Calculations on R3m-phase InGaZnO4 doped on the In site at Hf/(Hf + In) = 11.1 at.% (1.4×10²¹ Hf atoms/cm³) (Ga/Zn layer-ordered crystal, periodic neutral dopants on Cs sites, pristine r2SCAN cell, no SOC) with HSE06 on r²SCAN geometries (remark: this method missed its lab check; another form is close in energy, and other methods may prefer it) yield a Fermi energy measured from the top of the valence band of 4.228 eV, a blue shift of the absorption edge of 1.245 eV, a conduction-electron optical mass m_opt of 0.457 mₑ and a Drude plasma frequency of 2.03 eV.
With TASK, we obtain for O vacancy near the amorphous HfO2/amorphous Al2O3 interface (0.5 Å from interface 2 in a-Al2O3, coordinated by 2 Al and 1 Hf) (remark: one site in one model; shallow levels aren't counted; a nearby site is lower; a lower state of another sort isn't counted; a lower structure may be missing) a preferred charge state for a Fermi level at the valence band top of amorphous HfO2 of 2 e and a charge state of lowest formation energy at the conduction band minimum of amorphous HfO2 of -2 e.
Calculations on the initial uptake of HfCl4 after the inhibitor acetylacetone (enol) (100 Pa; a full layer wherever it stays) on bare copper(111) versus amorphous SiO2, OH coverage 4.1 nm⁻² (precursor gas at 10 Pa) with transition-state theory on optB88-vdW//r²SCAN+rVV10 (no better than guessing on published processes) (remark: r2SCAN+rVV10 missed its lab check on sticking probabilities; first steps on ideal surfaces, not a film's selectivity; one patch of a glass that a learned potential made; the limits are for a further step that takes 1 s or no time; the slab has a lower form; this approach missed its lab check on selectivity; uptake on Cu(111) may be too high) yield a lower bound on log10 of the ratio of uptake rates, Cu(111) to SiO2, at 150 °C of -8.1, a lower bound on log10 of the ratio of uptake rates, Cu(111) to SiO2, at 250 °C of -9.6, a lower bound on log10 of the ratio of uptake rates, Cu(111) to SiO2, at 350 °C of -10.5, an upper bound of log_10(r_Cu(111)/r_SiO2), r = uptake rate, at 150 °C of 0.0, an upper bound of log_10(r_Cu(111)/r_SiO2), r = uptake rate, at 250 °C of 0.0 and an upper bound of log_10(r_Cu(111)/r_SiO2), r = uptake rate, at 350 °C of 0.0.
With optB88-vdW//rev-vdW-DF2, we obtain for the reaction cyclo[CH(SiH3)CHCHCHCH]* → (Cp)* + SiH3* on Si-terminated PtSi(011) (axes b < a < c) (remark: the same calculation in rev-vdW-DF2 missed its lab check) a reaction barrier measured from the adsorbed reactant of 1.51 eV and a transition-state energy referenced to the vapour-phase reactant of -0.52 eV.
Calculations on gaseous TaH5 (name: tantalum pentahydride) with ωB97X-D3(BJ) yield a net atomic charge of tantalum in the Hirshfeld scheme of 0.63 e, a Hirshfeld q_min(H) of -0.15 e and a most positive hydrogen Hirshfeld atomic charge of -0.12 e.
With DFT-PBEsol, we obtain for non-polar orthorhombic (Pbcn) Hf0.5Zr0.5O2 with Sc on 12.5% of the cation sites and Nb on 12.5% of the cation sites (stress-free, one quasi-random Hf12Zr12Sc4Nb4O64 cell) (remark: not checked against measurements) a calculated bandgap (counting any defect levels) of 3.6 eV.
With DFT (r2SCAN), we obtain for HfO2:Gd (Pca2₁, 6.25% cation-site substitution, 1.56% of O sites vacant for charge balance) (unstressed, a single quasi-random Hf30Gd2O63 supercell, uniform P reversal in which polar and spacer layers trade places) (remark: not checked against measurements) an energy difference between the reversed and initial states at fixed dopant positions of 17.9 meV per formula unit and a spontaneous polarization Ps (half the switched charge along c) of 46.7 μC/cm².
With harmonic transition-state theory on RPBE//rev-vdW-DF2, we obtain for the reaction CH3CNCH3* → CH3CNCH2* + H* on Ni/Si-terminated NiSi(111) (remark: the surface itself rearranges) a log10 k_fwd (s⁻¹) at 200 °C of -2.4, a log10 k_fwd (s⁻¹) at 300 °C of 0.1, a log10 k_fwd (s⁻¹) at 400 °C of 1.8 and a log10 kb (s⁻¹ per site, unit coverages) at 300 °C of 3.6.
Calculations on Al vacancy in Al3Ti (I4/mmm) (the 2b Al site, D022 structure) with RPBE + dilute-defect thermodynamics (remark: not checked against measurements) yield an effective energy of formation of the defect at low temperature, stoichiometric crystal of 2.09 eV.
With r²SCAN + T-matrix and Boltzmann transport, we obtain for H(O) in wurtzite BeO (P6_3mc) (q = -1, H relaxed into a vacancy–H_i-like complex, phonon–electron scattering omitted, n_def = 1 × 10^20 cm^-3, directional avg.) (remark: this method missed its lab check on dopants that give free carriers) a lattice thermal conductivity at 300 K with defect scattering from the mass difference only of 283 W/(m·K).
Calculations on Si on C's site next to a vacancy of C in 4H-SiC (P63mc) (4H polytype, charge 0, on the C site with 4 Si at 1.89 Å and the C site with 4 Si at 1.88 to 1.90 Å, atom: Si with 4 Si at 2.16 to 2.23 Å, part of the defect) with r²SCAN ΔSCF (remark: such values missed their lab check; the frozen core may make Si's shifts 10 to 20% too large) yield a ΔEB(Si 2p) relative to the perfect-crystal Si site average of -2.74 eV, a Si 2p BE shift due to initial-state effects, relative to the pristine bulk value averaged over Si sites of -2.34 eV and a final-state relaxation contribution to the Si 2p BE shift from the perfect-lattice Si site average of -0.40 eV.
Calculations on the gas-phase proton-transfer reaction NbCl5 + HI → NbCl4I + HCl with CCSD(T)//ωB97X-D3(BJ) (remark: the same calculation in ωB97M-V missed its lab check on activation energies; its basis overbinds saddles with such heavy atoms, so the barrier is probably too low) yield a 298 K activation enthalpy for the singlet channel measured from the separated-reactant asymptote of 22.2 kJ/mol.